First-principles data

Formula & Symmetry & System & Theory & Result \\
\hline
Rb₅TaCu₂P₄ & P2₁/c & - & Boltzmann equation in r²SCAN & r2SCAN coherence fraction κC/(κP + κC) at 300 K 38 %; r2SCAN BTE lattice thermal conductivity at 300 K, averaged over x, y and z 0.43 W/m-K; κL anisotropy (max/min) at 300 K from the r²SCAN phonon BTE 1.72; smallest eigenvalue of the κL tensor at 300 K (r2SCAN-BTE) 0.35 W/m-K; mode-averaged phonon linewidth normalized by frequency at 300 K with the r2SCAN meta-GGA 3.9 % \\
Cs₆WO₆ & R3̄ & - & r²SCAN & r2SCAN coherence fraction κC/(κP + κC) at 300 K 14 %; mode-averaged phonon linewidth normalized by frequency at 300 K with the r2SCAN meta-GGA 3.6 %; κL along the highest-κ direction at 300 K (r2SCAN, BTE) 1.38 W/m-K; thermal-conductivity-weighted median phonon mean free path at 300 K from r2SCAN BTE calculations 15.6 nm; isotopically pure average lattice thermal conductivity at 300 K (r2SCAN, BTE) 1.24 W/m-K; four-phonon (4ph) share of scattering among the phonons responsible for heat transport at 300 K from the Peierls–Boltzmann equation in r2SCAN 8 % \\
Tl₆UO₁₂ & R3̄ & temperature: 300 & r²SCAN & r2SCAN coherence fraction κC/(κP + κC) at 300 K 29 %; four-phonon (4ph) share of scattering among the phonons responsible for heat transport at 300 K from the Peierls–Boltzmann equation in r2SCAN 10 % \\
Ba₃Ir(CN)₃ & P6₃/m & - & r²SCAN & r2SCAN coherence fraction κC/(κP + κC) at 300 K 9 %; κL anisotropy (max/min) at 300 K from the r²SCAN phonon BTE 1.87; smallest eigenvalue of the κL tensor at 300 K (r2SCAN-BTE) 1.50 W/m-K; mode-averaged phonon linewidth normalized by frequency at 300 K with the r2SCAN meta-GGA 3.9 %; κL along the highest-κ direction at 300 K (r2SCAN, BTE) 2.80 W/m-K; thermal-conductivity-weighted median phonon mean free path at 300 K from r2SCAN BTE calculations 35.2 nm \\
PbCd₂O₄ & Pbam & - & r²SCAN & r2SCAN coherence fraction κC/(κP + κC) at 300 K 8 %; κL anisotropy (max/min) at 300 K from the r²SCAN phonon BTE 1.47; smallest eigenvalue of the κL tensor at 300 K (r2SCAN-BTE) 4.20 W/m-K; mode-averaged phonon linewidth normalized by frequency at 300 K with the r2SCAN meta-GGA 3.9 %; κL along the highest-κ direction at 300 K (r2SCAN, BTE) 6.18 W/m-K; thermal-conductivity-weighted median phonon mean free path at 300 K from r2SCAN BTE calculations 27.7 nm \\
YScS3 & Pnma & - & r²SCAN & r2SCAN coherence fraction κC/(κP + κC) at 300 K 16 %; mode-averaged phonon linewidth normalized by frequency at 300 K with the r2SCAN meta-GGA 2.3 %; κL along the highest-κ direction at 300 K (r2SCAN, BTE) 2.33 W/m-K; thermal-conductivity-weighted median phonon mean free path at 300 K from r2SCAN BTE calculations 8.0 nm; isotopically pure average lattice thermal conductivity at 300 K (r2SCAN, BTE) 2.16 W/m-K; four-phonon (4ph) share of scattering among the phonons responsible for heat transport at 300 K from the Peierls–Boltzmann equation in r2SCAN 16 % \\